Simulation summary

With r2SCAN+SOC, we obtain for Lu incorporated on the Hf sublattice (LuHf) in rock salt HfN (1/27 substitution) (remark: doubtful: it includes the strain energy of another functional's geometry) a substitution energy of -0.53 eV.